Computed values

tetragonal Ba2BrFeO3 (P4/nmm); HSE06 hybrid DFT; E_g (HSE06) 3.83 eV
tetragonal Cl5K2NW (I4mm); r²SCAN+U+rVV10; ΔE_f -1.34 eV/atom
RaCa(CO3)F2 (P63/mmc); DFT (PBEsol); mean atomic volume 13.8 Å³ per atom
trigonal AlCrH2O4 (P-3m1); r²SCAN+rVV10; net magnetization 0.00 Bohr magnetons per atom